At the r2SCAN+rVV10 with HSE06 band edges level, a chlorine interstitial defect (Cl_i) in trigonal tellurium (space group P3121) (at the chemical-potential limit giving the lowest formation energy, Δμ(Cl) = -1.2 eV (elemental reference)) (remark: an unsure finite-size correction; a lower state may be missing; not converged with the cell's size; not checked against measurements) shows a formation energy in the +1 charge state with the Fermi level at the valence band maximum of 1.39 eV, a formation energy in the -1 charge state with the Fermi level at the valence band maximum of 2.44 eV and an E_form (E_F at midgap) of 1.69 eV.
At the r2SCAN+rVV10 with HSE06 band edges level, interstitial Ta in zinc-blende GaSb (space group F-43m) (in the growth that favours it most, with chemical potentials relative to the elements of -0.41 eV for Ta) (remark: an unsure finite-size correction; a lower state may be missing; not checked against measurements) shows a formation energy in the +2 charge state with the Fermi level at the valence band maximum of 3.09 eV, a formation energy in the +1 charge state with the Fermi level at the valence band maximum of 3.54 eV, a formation energy in the 0 charge state with the Fermi level at the valence band maximum of 4.26 eV, a formation energy in the -1 charge state with the Fermi level at the valence band maximum of 5.26 eV and an E_form (E_F at midgap) of 3.97 eV.
At the r2SCAN with HSE06 band edges level, a phosphorus dopant on an oxygen site (PO) in α-quartz silicon dioxide (under the most favourable growth conditions for the dopant, Δμ_P = -0.11 eV and Δμ_O = -4.41 eV relative to the elemental phases) (remark: not converged with the cell's size; an unsure finite-size correction; not checked against measurements) shows a formation energy in the +4 charge state with the Fermi level at the valence band maximum of -2.85 eV, a formation energy in the +3 charge state with the Fermi level at the valence band maximum of -2.51 eV and a formation energy in the +2 charge state with the Fermi level at the valence band maximum of -1.55 eV.
At the HSE06 level, a strontium dopant on an aluminum site (SrAl) in zincblende aluminum arsenide (atoms exchanged with reservoirs of the pure elements) (remark: not converged with the cell's size; not checked against measurements) shows a formation energy in the +1 charge state with the Fermi level at the valence band maximum of 1.30 eV.
At the HSE06 level, interstitial Cr in tetragonal PbTiO3 (space group P4mm) (with the pure elements as reservoirs) (remark: a lower state may be missing; an unsure finite-size correction; a hybrid suits this metal reservoir poorly; not checked against measurements) shows a formation energy in the +6 charge state with the Fermi level at the valence band maximum of -5.05 eV.
According to r2SCAN with HSE06 band edges, a platinum dopant on a copper site (PtCu) in cuprite copper(I) oxide (under the most favourable growth conditions for the dopant, Δμ_Pt = -0.71 eV and Δμ_Cu = 0 eV relative to the elemental phases) (remark: not checked against measurements) has a formation energy in the 0 charge state with the Fermi level at the valence band maximum of 1.55 eV, a formation energy in the -1 charge state with the Fermi level at the valence band maximum of 2.95 eV and an E_form (E_F at midgap) of 1.55 eV.
At the r2SCAN with HSE06 band edges level, a chlorine dopant on an oxygen site (ClO) in rutile stannic oxide (space group P42/mnm) (under the most favourable growth conditions for the dopant, Δμ_Cl = -1.71 eV and Δμ_O = -2.81 eV relative to the elemental phases) (remark: not converged with the cell's size; not checked against measurements) shows a formation energy in the +1 charge state with the Fermi level at the valence band maximum of -0.17 eV and an E_form (E_F at midgap) of 1.26 eV.
According to r2SCAN+rVV10 with HSE06 band edges, interstitial P in γ-InSe (space group R3m) (in the growth that favours it most, with chemical potentials relative to the elements of -0.13 eV for P) (remark: a lower state may be missing; not checked against measurements) has a formation energy in the +1 charge state with the Fermi level at the valence band maximum of 1.80 eV, a formation energy in the 0 charge state with the Fermi level at the valence band maximum of 2.07 eV, a formation energy in the -1 charge state with the Fermi level at the valence band maximum of 2.75 eV and an E_form (E_F at midgap) of 2.07 eV.